| Crystal | Space group | Theory | Modulus of rigidity [GPa] | Tensile modulus [GPa] | ν | Density ρ [g cm⁻³] | Bulk modulus (K) [GPa] | Universal elastic anisotropy (AU) |
|---|---|---|---|---|---|---|---|---|
| Y₄CS₂ | Cmmm | r²SCAN | 54.8 | 135 | 0.23 | 4.51 | 82.0 | 0.35 |
| HfPd₂Cu | I4/mmm | r²SCAN | 68.1 | 181 | 0.33 | 12.4 | 181 | 0.94 |
| Sr2CaAg2 | P4/mbm | r²SCAN | 12.6 | 33.0 | 0.31 | 4.36 | 28.3 | 0.68 |
| La₅Co₂Al₂ | Pbam | r²SCAN | 27.8 | 70.2 | 0.26 | 6.26 | 47.5 | 0.51 |
| SrLaPd | Cmcm | r2SCAN+rVV10 | 11.6 | 30.8 | 0.33 | 5.34 | 28.8 | 0.96 |
| Sr₂IrPt₃Si₄ | P4̄m2 | r²SCAN | 62.3 | 161 | 0.30 | 9.84 | 131 | 0.30 |
| TiCrIr₆ | P6̄m2 | r²SCAN | 180 | 452 | 0.26 | 18.6 | 308 | 0.14 |
| V₂Mo₂Cr | Cmcm | r²SCAN | 91.7 | 236 | 0.29 | 8.22 | 186 | 0.58 |
| W₂Co₃Ir₃ | Pm | r²SCAN | 152 | 389 | 0.28 | 17.6 | 294 | 0.19 |
| Pb2SiSe4 | P21/c | r2SCAN+rVV10 | 11.6 | 29.3 | 0.26 | 6.34 | 20.2 | 1.4 |
| FeTi₄(PO₄)₆ | P1̄ | r2SCAN+U | 53.8 | 140 | 0.30 | 3.08 | 110 | 0.61 |
| MgZr₂N | R3̄m | r²SCAN | 40.6 | 107 | 0.32 | 5.08 | 97.5 | 8.9 |